crystal; case; functional; remark; initial-state O 1s binding-energy shift (relative to its element's mean in the defect-free film) [eV]; initial-state O 1s binding-energy shift (relative to the same atom without the defect) [eV]
amorphous InGaZnO4; "O atom (bonded to 2 Ga and 2 Zn; 2.83 Å from the defect) at an O vacancy (charge 0; the missing O was bonded to 1 In and 2 Ga; nearest metals Ga at 1.6 Å, Ga at 1.8 Å, In at 2.3 Å, Zn at 2.9 Å and Zn at 3.0 Å)"; r2SCAN; "not checked against measurements; a learned potential made the glass; with the core hole its sign may differ"; 0.09; 0.19